Calculated properties

When the reaction Si-Si + NH3 → Si-NH2 + H-Si of one molecule with one Si-Si bond in amorphous SiO_x network with stoichiometry x = 1.75 (represented by Si40O70) (bond length 2.3 Å (site chosen for a low product energy), attacked Si bonded to 3 O and 1 Si, leaving Si bonded to 3 O and 1 Si, angles to the bond 110°, 110° and 111°) is calculated with rev-vdW-DF2 on r2SCAN+rVV10 geometries (remark: barely checked against measurements; the glass is a bond-switching model; other bonds change too; probably about 0.2 eV too low, to judge by coupled cluster on molecules), the TS energy (relative to the isolated molecule and bare glass) is 2.27 eV and the ΔE‡ relative to the molecule's lowest minimum beside the bond is 2.26 eV.
We ran r2SCAN+rVV10 on the reaction H2(g) + Cl* → H* + HCl(g) (exchange with a surface group; the molecule's H atom bonds to the surface group's Cl atom, and the rest of the molecule stays on the surface) at a surface In atom on InP (110) surface, otherwise clean (H adsorbed on a neighbouring P atom, 1.47 nm² slab cell) (remark: the saddle covers only part of the step) and found that its Bader charge of the reacting In atom at the transition state is 1.07 e and its Bader charge of the reacting Cl atom at the transition state is -0.66 e.
We ran r2SCAN with HSE06 band edges on Be_Zr in HfZrO4 in Cmmm, No. 65 and found that its upper limit of the stable charge-state range is 3 e and its lowest stable charge state q is -2 e.
When a wurtzite Al0.75Y0.25N(0001) film sandwiched between Zr-terminated ZrN(111) electrodes under short-circuit conditions (8 cation layers thick, ordered alloy with zigzag minority-cation chains, rocksalt ZrN strained to match the film, abrupt interfaces, single domain, layers numbered from the interface the polarization points away from) is calculated with r2SCAN+rVV10 (remark: not checked against measurements), the Fermi-level density of states of cation layer 1 is 0.11 per eV per cation, the Fermi-level density of states of cation layer 2 is 0.013 per eV per cation, the Fermi-level density of states of cation layer 3 is 0.0020 per eV per cation, the Fermi-level density of states of cation layer 4 is 0.00022 per eV per cation, the Fermi-level density of states of cation layer 5 is 0.00014 per eV per cation and the Fermi-level density of states of cation layer 6 is 0.0011 per eV per cation.
When an O vacancy near the interface of amorphous Al2O3 on one-layer MoS2 (a-Al2O3, distance to interface 1: 4.4 Å, site coordination: 3 Al, EF = E_VBM(ML MoS2), reference: O2 molecule) is calculated with HISS (remark: one site in one model; includes a wider rearrangement of the stack; not converged with the cell's size; a lower structure may be missing; not checked against measurements), the formation energy (q = +2) is 1.34 eV.
We ran LAK on r2SCAN geometries on an O atom (bonded to 3 In; 1.79 Å from the defect) at interstitial H (charge -1; as a hydroxyl; nearest metals In at 2.5 Å, In at 2.6 Å, In at 2.8 Å, In at 3.0 Å and In at 3.3 Å) in a-In-Ga-O (cation ratio In:Ga = 3:1) (remark: such values missed their lab check; a learned potential made the glass; it may ionize in a larger cell; metals trap two of the electrons, and in HSE06 such forms are almost never as stable as charge +1; the sign means little, as η is near 1) and found that its NQCC C_Q for ¹⁷O is -3.10 MHz.
We ran HSE06 hybrid DFT on the v_Si-Mg_Si associate in 4H-SiC in P63mc, No. 186 (Si(k) and Si(k) sites, total magnetization 1 μ_B (q = +1) and 0 μ_B (q = 0)) (remark: the spin is unsure; may be a broken-symmetry spin state; the same atoms are lower as another defect; such values missed their lab check) and found that its PL FWHM (0 K, electron capture, initial charge +1) is 0.41 eV.
We ran G0W0@ωB97X-D3(BJ)//ωB97X-D3(BJ) on gaseous MeCH=NH (name: ethanimine) and found that its vertical ionization energy from occupied level 7 (counted from the HOMO, degenerate levels as one) is 19.3 eV.